| crystal | symmetry | system | method | result |
|---|---|---|---|---|
| h-BN | P63/mmc | vacancy of N, at the measured lattice, charge 0, spin 1/2, about Cs symmetry, nucleus: B with 2 N at 1.46 to 1.48 Å, 2.42 Å from the atom with the most spin, mean of 2 alike | HSE | boron-11 quadrupole coupling constant (QCC) 2.74 MHz; η<sub>Q</sub> 0.74; Voronoi spin population of the atom 0.181 electrons; net s-electron spin within the atom's projector augmented-wave sphere 0.012 electrons; atomic p spin population ρ<sub>p</sub> (PAW sphere) 0.066 electrons |
| 4H-SiC | P6<sub>3</sub>mc, #186 | B on the Si site paired with B on the Si site, 4H polytype, charge -1, spin 1/2, on the hexagonal site of Si and the hexagonal site of Si, about C1 symmetry, nucleus: B with 4 C at 1.67 to 1.79 Å, part of the defect, 1.67 Å from the atom with the most spin | r²SCAN on HSE06 geometries | boron-11 quadrupole coupling constant (QCC) -0.58 MHz; Voronoi spin population of the atom -0.009 electrons |